{"compound": "GdCu₁₁(PO₄)₄", "space_group": "Pm, No. 6", "method": "HSE06", "computed minimum direct band gap [eV]": 0.13}
{"compound": "Gd₂Zr₂O₇ (gadolinium zirconium oxide)", "space_group": "Cc, No. 9", "method": "HSE06", "computed minimum direct band gap [eV]": 5.71}
{"compound": "MoSi₇Se₈S₇Cl", "space_group": "P1, No. 1", "method": "HSE06", "computed minimum direct band gap [eV]": 2.71}
{"compound": "kyawthuite (BiSbO₄)", "method": "HSE06", "computed minimum direct band gap [eV]": 4.39, "theoretical density [g/cm³]": 8.25, "energy above the lowest-energy combination of other phases [meV/atom]": -67}